DFT results

When a sheet of YBr3 (R-3) (3 layers) is calculated with rVV10, the energy of cleavage is 0.23 J m-2. We ran r2SCAN+D3(BJ) on an isolated sheet of TaS₂H (R3m) (4-layer-thick film) and found that its energy of cleavage is 0.44 J m-2. We ran r2SCAN+D3(BJ) on a sheet of VPt4S3Se7 (Cm) (1 layer) and found that its energy of cleavage is 0.45 J m-2. We ran PET-OMAD-S+D3(BJ) (machine-learned potential) on an isolated sheet of ordered WS₁.₅Se₀.₅ (P2₁/m) (2-layer-thick film) and found that its energy of cleavage is 0.91 J m-2. When a sheet of TaOI2 (C2/m) (2 layers) is calculated with PET-MAD-S 1.6+D3(BJ) (machine-learned potential), the energy of cleavage is 0.30 J m-2. We ran rVV10 on an isolated sheet of SnAs (R3m) (1 monolayer) and found that its energy of cleavage is 0.43 J m-2. When an isolated sheet of ScSCl (Pmmn) (2-layer-thick film) is calculated with SevenNet-0+D3(BJ) (machine-learned potential), the energy of cleavage is 0.19 J m-2. When an isolated sheet of ordered W₀.₅Mo₀.₅S₁.₅Se₀.₅ (Cm) (1 monolayer) is calculated with rVV10, the energy of cleavage is 0.45 J m-2. We ran r2SCAN+rVV10 on an isolated sheet of SnMoS₃Se (C2/m) (1 monolayer) and found that its energy of cleavage is 0.32 J m-2. We ran HSE06+D3 on an isolated sheet of TeSe₂ (C2) (2-layer-thick film) and found that its energy of cleavage is 0.24 J m-2. We ran HSE06+D3 on a sheet of NaTaBr6 (C2/m) (1 layer) and found that its energy of cleavage is 0.14 J m-2. We ran r2SCAN+D3(BJ) on an isolated sheet of NbSn₃S₈ (P2/m) (1 monolayer) and found that its energy of cleavage is 0.31 J m-2. When an isolated sheet of ZrSnS₂Se₂ (C2/m) (3-layer-thick film) is calculated with DFT-LDA, the energy of cleavage is 0.25 J m-2. When an isolated sheet of ordered HfS₁.₅Te₀.₅ (C2/m) (4-layer-thick film) is calculated with r2SCAN+D3(BJ), the energy of cleavage is 0.35 J m-2. When an isolated sheet of MnV₂S₆ (C2/m) (1 monolayer) is calculated with rVV10 (remark: doubtful), the energy of cleavage is 0.45 J m-2. We ran r2SCAN+rVV10 on an isolated sheet of Bi₂SbGaTe₆ (Pm) (1 monolayer) and found that its energy of cleavage is 0.33 J m-2.